DFT results

PBE+D3(BJ) predicts that bismuth incorporated on the tin sublattice in trigonal ZrSnS3Se (space group P3m1, trigonal) (1 in 4) has a lattice constant a of 3.706 Å, a lattice parameter c of 11.78 Å, an average distance from the dopant site to its 6 nearest neighbors of 2.715 Å and a lattice volume change on a per-atom basis of 1.412 %. CHGNet 0.3.0+D3(BJ) (machine-learned potential) gives rhombohedral ordered Mg0.5Zn0.5Te (space group R3m, rhombohedral) a volume per atom of 30 Å^3/atom. PBEsol predicts that tetragonal EuVSe4 (space group I4_1/amd, tetragonal) has a net spin moment of 1.0 Bohr magnetons per atom. PBE+D3(BJ) predicts that In2Ga4Se3S3 (space group Cm) has a volume per atom of 24 Å^3/atom. r2SCAN gives the orthorhombic MgCd2S3(010) surface (space group Imm2, orthorhombic) (12.2 Å film) an electron affinity of 4.0 eV. PBE+D3(BJ) predicts that an isolated sheet of trigonal HfTe2 (space group P-3m1, trigonal) (2 layers) has a cleavage energy of 0.5 J m⁻². PET-OMat-S+D3(BJ) (machine-learned potential) predicts that cubic Cs4Sn3PbBr12 (space group Im-3m, cubic) has a ΘD (elastic) of 141.7 K. PBE+D3(BJ) predicts that a neutral H interstitial in Mg3H4Se5 (space group P-3m1) (36-atom cell, from the pure elements) has an E_f of 1.1 eV. PBE+D3(BJ) predicts that the (0001) surface of InGaO3 (space group R-3) (14.1 Å film) has an electron affinity of 4.5 eV. PBEsol predicts that cubic In2Mn2O7 (space group Fd-3m, cubic) has a calculated maximum gap around the Fermi energy of 0.285 eV and a calculated highest occupied to lowest unoccupied eigenvalue gap of 0.285 eV. PBE gives chlorine incorporated on the sulfur sublattice (site 1 of 4) in orthorhombic Mo3ReS8 (space group Pmm2, orthorhombic) (1 in 16) an average DOS within approximately ±0.4 eV of the Fermi level of 0.161 states/eV per atom. HSE06@PBE predicts that an isolated sheet of tetragonal CdTeMoO6 (space group P-42_1m, tetragonal) (2 layers) has a calculated E_gap of 4.5 eV. Measurements on bulk CdTeMoO6 (tetragonal, P-421m) find a band gap of 3.59 eV. RPBE predicts that a neutral Nb vacancy (site 1 of 3) in TaNbCN (space group Pm) (24-atom cell, from the pure elements) (remark: doubtful: it includes the strain energy of another functional's geometry) has an E_f of 0.5 eV. LDA gives an isolated sheet of monoclinic TaMoO4 (space group Pm, monoclinic) (1 layer) a WF of 7.9 eV. PBEsol predicts that a neutral N interstitial in RbC2N3 (space group Pbcm) (24-atom cell, from the pure elements) has an E_f of 2.4 eV. revPBE+D3 gives the epsilon-Au3In(100) surface (4.7 Å film) a calculated E_gap of 0.0 eV.